Q: What does HSE06 ΔSCF on r2SCAN geometries give for an O atom (neighbours Zn at 1.99 Å (which has 4 O), In at 2.13 Å (6 O), In at 2.21 Å (5 O), In at 2.31 Å (6 O)) in amorphous In-Ga-Zn-O (In:Ga:Zn = 5:1:3) (defect-free, quenched sample 2) (remark: not checked against measurements; a learned potential made the glass)?
A: The EB(O 1s) − ⟨EB(O 1s, defect-free film)⟩ is -0.28 eV.

Task: estimate the LAK ΔSCF on r2SCAN geometries result for an O atom (bonded to 2 Si at 1.61 Å with an angle of 144°; 5.1 Å into the amorphous SiO2 from the electrode's outer plane) in a stack of amorphous SiO2 between Pt(111) electrodes (remark: atoms' shifts narrowly missed their lab check; one small model of the interface; the stack has a lower, rebuilt form; the shift's zero is unsure by a few tenths of an eV).
Answer: O 1s peak shift toward higher binding energy from the average position in a-SiO2 at 3 to 5.5 Å from the metal surface 0.18 eV

Task: estimate the HSE06 ΔSCF on r2SCAN geometries result for an O atom (neighbours Ga at 1.87 Å (which has 4 O), In at 2.13 Å (4 O), In at 2.16 Å (5 O); 2.76 Å from the defect) at an O vacancy (charge 0; the missing O was bonded to 1 In, 1 Ga and 2 Zn; nearest metals Ga at 1.7 Å, Zn at 1.9 Å, Zn at 2.0 Å, In at 2.9 Å and Ga at 3.2 Å) in amorphous In-Ga-Zn-O (In:Ga:Zn = 4:2:3) (remark: not checked against measurements; a learned potential made the glass).
Answer: EB(O 1s) − ⟨EB(O 1s, defect-free film)⟩ -0.13 eV

Q: What does PBEsol ΔSCF on HSE06 geometries give for an O atom (bonded to 1 Si at 1.61 Å and 2 Hf at 2.11 to 2.26 Å; 0.4 Å into the amorphous SiO2 from the SiO2/HfO2 interface nearest the channel's lower face) in a stack of HfO2/SiO2 on Si(001) (remark: atoms' shifts narrowly missed their lab check; one small model of the interface)?
A: The O 1s BE shift (vs. mean line inside the a-SiO2 on top of the channel) is -0.36 eV, the initial-state (IS) core-level shift ΔEIS of O 1s, with the mean binding energy inside the amorphous SiO2 on the channel's top face taken as zero is 0.24 eV and the core-hole relaxation part of the O 1s chemical shift with respect to the interior average of the amorphous SiO2 on the channel's upper surface is -0.60 eV.

Task: estimate the r2SCAN ΔSCF result for a random atom in amorphous In-Zn oxide (In:Zn = 1:3) (defect-free) (remark: not checked against measurements; a learned potential made the glass).
Answer: O 1s ⟨ΔEb⟩ over 32 sites (zero at the mean O binding energy of the film without defects) 0.02 eV, O 1s core-level binding energy shift relative to the O average in the defect-free film (minimum over 32 sites) -0.66 eV, O 1s core-level shift (CLS) from the mean O 1s BE of the defect-free film, maximum across 32 sites 0.57 eV, 1σ of the O 1s CLS (N = 32 sites) 0.29 eV, mean O 1s binding-energy shift of the 6 sites coordinated by 2 In and 2 Zn, referenced to the mean for O in the defect-free film 0.04 eV and mean O 1s binding-energy shift of the 3 sites coordinated by 3 In and 1 Zn, referenced to the mean for O in the defect-free film 0.06 eV

Task: estimate the r2SCAN ΔSCF result for an O atom (neighbours Ga at 2.03 Å (which has 5 O), In at 2.04 Å (4 O), In at 2.22 Å (6 O); 2.34 Å from the defect) at an O vacancy (charge +2; the missing O was bonded to 2 In and 1 Ga; nearest metals In at 2.3 Å, In at 2.5 Å, Ga at 3.0 Å, In at 3.2 Å and Ga at 3.4 Å) in amorphous form of InGaZnO4 (remark: not checked against measurements; a learned potential made the glass; without the cell's charged background, about 0.2 eV higher per unit of positive charge).
Answer: EB(O 1s) − ⟨EB(O 1s, defect-free film)⟩ 0.28 eV

Q: What does PBEsol ΔSCF on r2SCAN geometries give for O_i-H_i in baddeleyite (ZrO2) (charge +1, on the O site with 3 Zr at 2.05 to 2.16 Å, atom: O with 1 O at 1.49 Å and 3 Zr at 2.21 to 2.23 Å, bonded to the defect's own O) (remark: such values missed their lab check)?
A: The O 1s binding energy shift with respect to the corresponding site in the pristine bulk is 2.76 eV and the O 1s core-level binding energy shift relative to the average over O sites in the perfect crystal is 2.54 eV.

Task: estimate the HSE06 ΔSCF on r2SCAN geometries result for an O atom (neighbours Zn at 1.98 Å (which has 4 O), Zn at 1.99 Å (4 O), In at 2.19 Å (5 O), In at 2.40 Å (6 O); 2.53 Å from the defect) at interstitial H (charge -1; as H on metal; nearest metals In at 1.8 Å, In at 2.0 Å, Zn at 3.0 Å, Zn at 3.0 Å and Zn at 3.2 Å) in amorphous In-Ga-Zn-O (In:Ga:Zn = 1:1:4) (remark: not checked against measurements; a learned potential made the glass; usually not the lowest form at this charge; includes a lasting rearrangement of the glass; without the cell's charged background, about 0.2 eV higher per unit of positive charge).
Answer: EB(O 1s) − ⟨EB(O 1s, defect-free film)⟩ -0.75 eV

Q: What does LAK ΔSCF on r2SCAN geometries give for an O atom (of a hydroxyl; neighbours Zn at 2.12 Å (which has 4 O), Zn at 2.18 Å (4 O), In at 2.22 Å (5 O); H at 0.972 Å; 0.97 Å from the defect) at interstitial H (charge +1; as a hydroxyl; nearest metals Zn at 2.5 Å, Zn at 2.6 Å, In at 2.7 Å, In at 3.0 Å and Zn at 3.3 Å) in amorphous In-Ga-Zn-O (In:Ga:Zn = 5:1:6) (remark: a learned potential made the glass; without the cell's charged background, about 0.2 eV higher per unit of positive charge)?
A: The EB(O 1s) − ⟨EB(O 1s, defect-free film)⟩ is 2.14 eV.

Task: estimate the r2SCAN ΔSCF on r2SCAN+rVV10 geometries result for an O atom (in C3H2CoNO4; bonded to N, and to 2 Ru of the surface) of reacted Co(CO)3(NO) (turned into C3HCoNO4 (with H from the slab, on H and Ru)) on Ru(0001), with a full layer of H in fcc hollows (coverage 0.99 per nm²) (remark: not checked against measurements; other products may be lower).
Answer: chemical shift of the oxygen 1s binding energy relative to oxygen bonded to nitrogen in Co(CO)3(NO) vapour, corrected by adding the work function of the adsorbate-free surface -4.13 eV, O 1s XPS shift due to initial-state effects, relative to N-bound O in Co(CO)3(NO) vapor, after adding the work function of the surface without adsorbate -1.32 eV and O 1s core-level shift minus its initial-state part, both relative to O bonded to N in gas-phase Co(CO)3(NO) and with the adsorbate-free surface work function added -2.81 eV

Q: What does r2SCAN ΔSCF on r2SCAN+rVV10 geometries give for an O atom (in CHO2; bonded to C, and to Si of the surface) of reacted HCOOH (split into CHO2 (on Si) and H (on O)) on amorphous SiO2 after drying, with 1.4 free OH/nm² and exposed, strained Si centers (coverage 0.69 per nm²) (remark: not checked against measurements; one small patch, and a learned potential made the glass; the surface is metastable, as it has a lower form; other products may be lower)?
A: The O 1s CLS vs. C-bonded O in gas-phase HCOOH is 0.80 eV, the initial-state O 1s chemical shift referenced to C-bonded O in the free HCOOH molecule is 1.99 eV and the O 1s core-level shift minus its initial-state part, relative to O bonded to C in gas-phase HCOOH is -1.19 eV.

Task: estimate the HSE06 ΔSCF result for an O atom (bonded to 1 C at 1.45 Å and 1 Si at 1.69 Å with an angle of 118°; 4.1 Å from the defect's centre; 0.5 Å into the amorphous SiO2 from the interface at the C face (000-1) of 4H-SiC) at an O vacancy (charge +2; 1.7 Å into the amorphous SiO2 from the interface at the C face (000-1) of 4H-SiC) in a stack of SiO2 on the polar planes of SiC (4H polytype) (remark: atoms' shifts narrowly missed their lab check; one small model of the interface).
Answer: oxygen 1s binding energy minus its average over the interior of the amorphous SiO2 lacking the defect 0.41 eV

Q: What does LAK ΔSCF on r2SCAN geometries give for an O atom (bonded to 1 Ti at 1.80 Å and 2 Al at 1.88 to 1.96 Å; 1.9 Å into the amorphous Al2O3 from the electrode's outer plane) in a stack of TiN(001)/a-Al2O3/TiN(001) (+5.2 O/nm²) (remark: atoms' shifts narrowly missed their lab check; one small model of the interface; the stack has a lower, rebuilt form; the shift's zero is unsure by a few tenths of an eV)?
A: The O 1s peak shift toward higher binding energy from the average position in a-Al2O3 at 3 to 5.5 Å from the metal surface is -0.83 eV.

Q: What does r2SCAN ΔSCF on r2SCAN+rVV10 geometries give for an O atom (in C4H10AlO; bonded to C and Al, and to 2 Mo of the surface) of reacted AlMe2(OiPr) (split into C4H10AlO (on Mo) and CH3 (on Mo)) on adsorbate-free Mo (110) facet (coverage 0.89 per nm²) (remark: not checked against measurements; other products may be lower)?
A: The core-level O 1s binding-energy shift (relative to O bonded to C and Al in gaseous AlMe2(OiPr), after adding the adsorbate-free surface's work function) is -0.08 eV, the initial-state part of the O 1s shift (relative to O bonded to C and Al in gaseous AlMe2(OiPr), after adding the adsorbate-free surface's work function) is 2.83 eV and the final-state (screening) part of the O 1s shift (relative to O bonded to C and Al in gaseous AlMe2(OiPr), after adding the adsorbate-free surface's work function) is -2.91 eV.

Task: estimate the HSE06 ΔSCF on r2SCAN geometries result for Cd_Al in α-Al2O3 (charge -1, atom: O with 3 Al at 1.81 to 1.93 Å and 1 Cd at 2.32 Å, 2.3 Å from the defect) (remark: such values missed their lab check).
Answer: O 1s core-level binding energy shift from the defect-free crystal -1.05 eV

Q: What does HSE06 ΔSCF give for an O atom (bonded to 2 Si at 1.63 to 1.64 Å with an angle of 132°; 6.9 Å from the defect's centre; 6.0 Å into the amorphous SiO2 from the interface) at interstitial H (charge -1; 3.0 Å into the amorphous SiO2 from the interface) in a stack of amorphous HfO2 on amorphous SiO2 (remark: atoms' shifts narrowly missed their lab check; one small model of the interface; includes a wider rearrangement of the stack)?
A: The defect-induced shift in the O 1s binding energy of the same atom is -0.04 eV.

Q: What does r2SCAN ΔSCF give for an O atom (neighbours Zn at 1.86 Å (which has 4 O), Zn at 1.90 Å (4 O), Zn at 1.93 Å (4 O); 2.78 Å from the defect) at an O vacancy holding one H (charge -1; as H on metal; the missing O was bonded to 4 Zn; nearest metals Zn at 1.8 Å, Zn at 1.8 Å, Zn at 2.2 Å, Zn at 2.7 Å and Zn at 3.3 Å) in amorphous Ga-Zn oxide (Ga:Zn = 1:5) (remark: not checked against measurements; a learned potential made the glass; metals trap two of the electrons, and in HSE06 such forms are almost never as stable as charge +1; without the cell's charged background, about 0.2 eV higher per unit of positive charge)?
A: The EB(O 1s) − ⟨EB(O 1s, defect-free film)⟩ is -0.60 eV.

Task: estimate the LAK ΔSCF on r2SCAN geometries result for an O atom (bonded to 4 Al at 1.82 to 2.08 Å; 3.1 Å into the amorphous Al2O3 from the electrode's outer plane) in a stack of Mo(110)/a-Al2O3/Mo(110) (remark: atoms' shifts narrowly missed their lab check; one small model of the interface; the stack has a lower, rebuilt form; the shift's zero is unsure by a few tenths of an eV).
Answer: O 1s peak shift toward higher binding energy from the average position in a-Al2O3 at 3 to 5.5 Å from the metal surface -0.13 eV

Q: What does r2SCAN ΔSCF on HSE06 geometries give for an O atom (bonded to 3 Al at 1.79 to 1.80 Å; 5.2 Å into the amorphous Al2O3 from the interface) in a stack of amorphous Al2O3 on ZnO(11-20) (remark: atoms' shifts narrowly missed their lab check; one small model of the interface; includes this model's interface dipole)?
A: The core-level shift (CLS) of O 1s from its mean binding energy at interior sites of the ZnO is 1.06 eV.

Task: estimate the HSE06 ΔSCF on r2SCAN+rVV10 geometries result for an O atom (bonded to 2 Si of the surface; accepting an H bond from O) of reacted H2O2 (split into O (on Si) and H2O (with no bond to the surface)) on H–Si(100)(2×1) with one Si–H bond per dimer atom (coverage 0.85 per nm²) (remark: not checked against measurements; other products may be lower).
Answer: O 1s binding energy shift relative to the O atom bonded to H and O in gas-phase H2O2 -4.79 eV

Q: What does HSE06 ΔSCF on r2SCAN geometries give for v_O-C_O in monoclinic HfO2 (P21/c) (charge 0, on the O site with 3 Hf at 2.04 to 2.14 Å and the O site with 4 Hf at 2.14 to 2.25 Å, atom: O with 4 Hf at 2.03 to 2.28 Å, 4.1 Å from the defect) (remark: such values missed their lab check)?
A: The O 1s binding energy shift with respect to the corresponding site in the pristine bulk is 0.42 eV and the O 1s core-level binding energy shift relative to the average over O sites in the perfect crystal is 0.68 eV.

Q: What does r2SCAN ΔSCF on r2SCAN+rVV10 geometries give for an O atom (bonded to 2 H, and to Mg of the surface; donating an H bond to O) of intact adsorbed H2O on clean MgO(100) (coverage 0.71 per nm²) (remark: not checked against measurements)?
A: The EB(O 1s) − EB(O 1s of O bonded to 2 H in gas-phase H2O) is -1.99 eV, the O 1s CLS in the initial-state approximation, relative to O bonded to 2 H in an isolated H2O molecule is -0.02 eV and the O 1s BE shift due to final-state effects, referenced to O with 2 bonded H neighbors in H2O vapor is -1.97 eV.

Task: estimate the r2SCAN ΔSCF on HSE06 geometries result for an O atom (bonded to 1 Si at 1.61 Å, 1 Zr at 2.07 Å and 1 Hf at 2.46 Å; 0.5 Å from the defect's centre; 0.1 Å into the orthorhombic Hf0.5Zr0.5O2 from the interface) at an O vacancy (charge +2; 0.3 Å into the orthorhombic Hf0.5Zr0.5O2 from the interface) in a stack of amorphous SiO2 with an orthorhombic Hf0.5Zr0.5O2(100) overlayer (remark: atoms' shifts narrowly missed their lab check; one small model of the interface; the alloy is an ordered stand-in; includes a wider rearrangement of the stack; atoms move off their sites; the defect has rebonded away from its first site; not converged with the cell's size).
Answer: core-level O 1s binding-energy shift (relative to the mean line inside the orthorhombic Hf0.5Zr0.5O2 without the defect) 1.64 eV

Task: estimate the r2SCAN ΔSCF result for an O atom (neighbours In at 2.00 Å (which has 6 O), In at 2.09 Å (5 O), In at 2.10 Å (6 O); 3.38 Å from the defect) at an O vacancy holding one H (charge +1; as H on metal; the missing O was bonded to 2 In and 2 Zn; nearest metals In at 1.9 Å, Zn at 1.9 Å, In at 2.4 Å, Zn at 2.4 Å and Zn at 3.7 Å) in amorphous In-Ga-Zn-O (In:Ga:Zn = 2:1:3) (remark: not checked against measurements; a learned potential made the glass; without the cell's charged background, about 0.2 eV higher per unit of positive charge).
Answer: EB(O 1s) − ⟨EB(O 1s, defect-free film)⟩ -0.55 eV

Task: estimate the PBEsol ΔSCF on HSE06 geometries result for an O atom (bonded to 1 H at 0.97 Å and 2 Hf at 2.23 to 2.25 Å; bonded to the added H; at the interface) at interstitial H (charge +1; 0.4 Å into the amorphous HfO2 from the interface) in a stack of amorphous InGaZnO4 with an amorphous HfO2 overlayer (remark: atoms' shifts narrowly missed their lab check; one small model of the interface; includes a wider rearrangement of the stack).
Answer: oxygen 1s binding energy minus its average over the interior of the amorphous InGaZnO4 lacking the defect 0.81 eV, initial-state contribution to the O 1s core-level shift relative to the mean line position inside defect-free amorphous InGaZnO4 0.00 eV and screening contribution to the O 1s binding-energy shift with respect to the average inside the a-InGaZnO4 without the defect 0.81 eV

Q: What does PBEsol ΔSCF on r2SCAN+rVV10 geometries give for an O atom (bonded to C; one of 4 alike) of intact adsorbed Mo(CO)6 on bare NiAl(110) (coverage 1.08 per nm²) (remark: not checked against measurements; at best metastable, as a reacted form is lower)?
A: The core-level shift (CLS) of O 1s, after addition of the surface's pre-adsorption work function, with respect to O bound to C in the free hexacarbonylmolybdenum(0) molecule is -2.24 eV.

Task: estimate the r2SCAN ΔSCF result for an O atom (neighbours Ga at 1.92 Å (which has 4 O), Zn at 1.99 Å (4 O), Ga at 2.06 Å (3 O), In at 2.39 Å (6 O); 3.6 Å from the defect) at an O vacancy (charge 0; the missing O was bonded to 3 Ga; nearest metals Ga at 1.6 Å, Ga at 1.8 Å, Ga at 2.4 Å, Zn at 2.7 Å and Ga at 3.5 Å) in amorphous In-Ga-Zn oxide (In:Ga:Zn = 1:2:1) (remark: not checked against measurements; a learned potential made the glass).
Answer: EB(O 1s) − ⟨EB(O 1s, defect-free film)⟩ 0.59 eV

Task: estimate the HSE06 ΔSCF on r2SCAN+rVV10 geometries result for an O atom (in OH; bonded to H, and to Si of the surface) of reacted H2O2 (split into O (on Si), OH (on Si) and H2O (with OH from the slab, with no bond to the surface)) on Si0.5Ge0.5(100) with all dimers as OH–Si–Ge–H, alternating in orientation along the row (coverage 0.82 per nm²) (remark: not checked against measurements; one random arrangement of the alloy; other products may be lower).
Answer: O 1s binding energy shift relative to the O atom bonded to H and O in gas-phase H2O2 -4.31 eV

Q: What does PBEsol ΔSCF on r2SCAN+rVV10 geometries give for an O atom (in O3Ru; bonded to Ru, and to Si and Ni of the surface) of reacted RuO4 (split into O3Ru (on Ni and Si) and O (on Si)) on clean NiSi(010) (Pnma setting, b the shortest axis) (coverage 0.89 per nm²) (remark: not checked against measurements; the thin slab distorts; the surface is metastable, as it has a lower form; other products may be lower)?
A: The chemical shift of the oxygen 1s binding energy relative to oxygen bonded to ruthenium in RuO4 vapour, corrected by adding the work function of the adsorbate-free surface is -4.14 eV.

Q: What does r2SCAN ΔSCF give for an O atom (neighbours Ga at 1.84 Å (which has 4 O), In at 2.13 Å (5 O), In at 2.28 Å (5 O), In at 2.29 Å (6 O); 2.7 Å from the defect) at an O vacancy holding one H (charge +1; as H on metal; the missing O was bonded to 2 In and 1 Ga; nearest metals In at 2.0 Å, In at 2.1 Å, Ga at 2.8 Å, In at 3.1 Å and Ga at 3.2 Å) in amorphous In-Ga oxide (In:Ga = 2:1) (remark: not checked against measurements; a learned potential made the glass; includes a lasting rearrangement of the glass; without the cell's charged background, about 0.2 eV higher per unit of positive charge)?
A: The EB(O 1s) − ⟨EB(O 1s, defect-free film)⟩ is 0.48 eV.

Q: What does PBEsol ΔSCF on r2SCAN geometries give for O on Ge's site in diamond-cubic Ge (Fd-3m) (at the measured lattice, charge 0, atom: O with 2 Ge at 1.85 Å, part of the defect) (remark: such values missed their lab check; one k-point can split like atoms by about 0.3 eV)?
A: The O 1s core-level shift with respect to the oxygen interstitial in the 0 charge state is 0.02 eV.

Q: What does r2SCAN ΔSCF on HSE06+D3(BJ) geometries give for an O atom (bonded to 2 Hf at 1.94 to 1.99 Å with an angle of 110°; 0.0 Å from the defect's centre; 1.2 Å into the amorphous HfO2 from the interface) at an O dangling bond (backed by two Hf) (charge -1; 1.2 Å into the amorphous HfO2 from the interface) in a stack of monolayer MoS2 capped with amorphous HfO2 (remark: atoms' shifts narrowly missed their lab check; one small model of the interface)?
A: The oxygen 1s binding energy minus its average over the interior of the amorphous HfO2 lacking the defect is -0.93 eV.